Crystal, Symmetry, System, Functional, Remark, Result
gallium(III) arsenide (GaAs), F4̄3m, "ordered alloy with bismuth at a site fraction x = 1/8 on the arsenic sublattice, cell formula Ga₈As₇Bi, SG F4̄3m, charge 0, shear plane (111), shear direction [112̄], other σij = 0", r²SCAN, not checked against measurements; earlier instabilities weren't tested, ideal shear strength (first peak of the true stress) 5.16 GPa; engineering shear strain at the peak stress 28 %; change in the ideal shear strength from the pure host's -18.7 %
Aurivillius-phase SrBi2Ta2O9, Cmc21, Fe on Ta's site, r²SCAN, -, Bader charge of the Fe atom (defect charge 0) 1.98 e; Bader charge of the Fe atom (defect charge -1) 1.95 e; Bader charge of the Fe atom (defect charge -2) 1.89 e; Bader charge of the Fe atom (defect charge -3) 1.61 e
S at the (213̄1) twin GB in Ru (hcp), -, boundary loaded with 1.07 solute atoms per nm², RPBE, the same calculation in r2SCAN missed its lab check, segregation energy from its most stable site in bulk Ru (negative if bound) (most stable site) -2.28 eV
homogeneous gas reaction in which ZrF₄ and SiH(CH₃)₃ swap ligands to yield ZrHF₃ and SiF(CH₃)₃, -, -, r2SCAN-D4//ωB97X-D3(BJ), not checked against measurements, "activation enthalpy at 298 K (from separated reactants, singlet path) 75.2 kJ/mol"
clean C54-TiSi₂(001), -, "C atom (bonded to 3 H and C; 2.7 Å above the adsorbate-free surface's top heavy atom) of intact adsorbed W(NtBu)2(NMe2)2, adsorbate coverage of 0.64 per nm²", RPBE ΔSCF on r2SCAN+rVV10 geometries, "not checked against measurements; the thin slab distorts; the surface is metastable, as it has a lower form; partly dissociated, with a bond stretched by over 18%; a bond of the surface opens", "core-level C 1s binding-energy shift (relative to C bonded to 3 H and C in gaseous W(NtBu)2(NMe2)2, after adding the adsorbate-free surface's work function) -1.24 eV"
the reaction Rh(acac)3(g) + 69/4 O2(g) → Rh(s) + 15 CO2(g) + 21/2 H2O(g), -, acac: acetylacetonate, optB88-vdW//rev-vdW-DF2, "this method missed its lab check, putting depositions too far uphill", electronic reaction energy -70.33 eV; reaction free energy with each gas at 1 bar (200 °C) -74.78 eV; reaction free energy with each gas at 1 bar (300 °C) -75.74 eV; reaction free energy with each gas at 1 bar (400 °C) -76.71 eV
Au on Ni's site in amorphous Ni50Ta50, -, mean over sites, r²SCAN, a learned potential made the glass, Bader charge of Au -1.31 e; Bader volume of Au 19.4 Å³; magnetic moment of Au 0 μB; distance from Au to its nearest atom 2.48 Å
zinc blende Ge₀.₅Si₀.₅, -, "Cd_Si, ordered model, q = -2, n_def = 1×10²⁰ cm⁻³, without phonon-carrier scattering", HSE06 (partly with r2SCAN force constants) + T-matrix and Boltzmann transport, "the same calculation in r2SCAN missed its lab check on dopants that give free carriers; the real, disordered material conducts heat much less well", mean phonon-defect scattering rate from the force-constant change alone (0.5 THz) 0.017 ns⁻¹; mean phonon-defect scattering rate from the force-constant change alone (1 THz) 0.29 ns⁻¹; mean phonon-defect scattering rate from the force-constant change alone (1.5 THz) 1.9 ns⁻¹; mean phonon-defect scattering rate from the force-constant change alone (2 THz) 16 ns⁻¹; mean phonon-defect scattering rate from the force-constant change alone (3 THz) 120 ns⁻¹; mean phonon-defect scattering rate from the force-constant change alone (4 THz) 66 ns⁻¹
a-GaZnO (Ga:Zn = 1:1), -, "Ga atom (bonded to 4 O; 3.28 Å from the defect) at an O vacancy holding one H (charge +1; as H on metal; the missing O was bonded to 2 Ga and 1 Zn; nearest metals Ga at 1.5 Å, Ga at 2.1 Å, Zn at 2.3 Å, Ga at 3.3 Å and Ga at 3.4 Å)", r²SCAN, such values missed their lab check; a learned potential made the glass, quadrupole coupling C_Q of ⁷¹Ga 18.9 MHz; field-gradient asymmetry η 0.64
reaction Co(tmeda)(C2H4)Cl* → Co(tmeda)Cl* + C2H4* on Co(0001), -, tmeda: tetramethylethylenediamine, harmonic transition-state theory on RPBE//rev-vdW-DF2, "a pose with a barely broken bond is lower; only an estimate, as no saddle converged", "log10 of the backward rate constant in s⁻¹ (300 °C, per site at unit coverages) 5.8"
glassy InGaZnO₄, -, "reaction Zn-O + NH3 → Zn-NH2 + H-O of one molecule with one Zn-O bond, for one 1.97 Å bond taken as typical, with O (coordinated to 1 Zn and 3 In, at 92°, 115° and 139° to the bond) displaced from the attacked Zn (5-fold coordinated by O)", r2SCAN on r2SCAN+rVV10 geometries, "barely checked against measurements; a learned potential made the glass; other bonds change too; probably about 0.2 eV too low, to judge by coupled cluster on molecules; the search is unsure in glasses with a metal; includes the molecule's move from another atom, where it may react more easily; the attacked bond doesn't fully break", activation barrier (from the molecule's lowest state beside the bond) 1.87 eV
N interface diffusion at the Ir(111) ∥ α-quartz SiO₂(0001) CSL interface (O-terminated), -, "13:4 coincidence cell, rotation angle 13.9°, SiO₂ strained by -0.4% and -0.4%", GGA-PBEsol, the same calculation in r2SCAN missed its lab check; an idealized interface; some host atoms leave their sites in the lowest form, "activation energy including any defect formation (along [-101]) 1.81 eV; activation energy including any defect formation (along [1-21]) 1.81 eV; activation energy in the easiest direction minus the bulk's -0.30 eV; activation energy in the easiest direction minus the bulk's, plus the segregation energy -2.42 eV"
second intermediate in the aqueous oxidation of the Si-Si bond of Si(OH)3-SiH2PH2 (a cluster model of phosphorus-doped silicon) by peracetic acid, -, "3 further explicit waters, etchant at 1 mol/L, multistep oxidation; at this point: adduct", B3LYP-D4/C-PCM, -, Si-Si distance (bond to the leaving group) 2.360 Å
"hydroxylated (111) surface of bixbyite-type Y₂O₃, bearing 3.1 bridging OH groups per square nanometre", -, "reaction O-Y(MeCp)2* + H2O → O-Y(MeCp)(OH)* + MeCpH (co-reactant's ligand exchange; following O-H* + Y(MeCp)3 → O-Y(MeCp)2* + MeCpH; the grafted Y is bonded to one O and one OH of the surface), A = 1.94 nm² per surface cell", ωB97M-V//r2SCAN+rVV10, r2SCAN+rVV10 missed its lab check on barriers; the barrier may be largely the molecule's release from another site, activation barrier (from the adsorbed state) 1.24 eV; transition-state energy (relative to the separated reactants) 0.22 eV; reverse barrier (from the adsorbed products) 0.43 eV
Zn₂SnO₄ (P₄₁₂₂) doped with Sb on 6.25% of the Sn sites (7.7×10²⁰ cm⁻³), -, "periodic charge-neutral doping, pristine r2SCAN lattice constants, SOC not included", TASK on r2SCAN geometries, not checked against measurements, Fermi level above the conduction band edge (undoped host with as many electrons in rigid bands) 0.888 eV; density of states at the Fermi level (undoped host with as many electrons in rigid bands) 1.6e+21 per eV per cm³
cubic zinc-blende ZnO with 25% of the cations substituted by Na and 25% by In, -, "fully relaxed, single Zn₂₄Na₁₂In₁₂O₄₈ SQS", r2SCAN+rVV10, -, effective coordination number of Zn 3.8; mean bond length of Zn 1.967 Å; effective coordination number of In 3.9; mean bond length of In 2.065 Å; effective coordination number of Na 3.9; mean bond length of Na 2.219 Å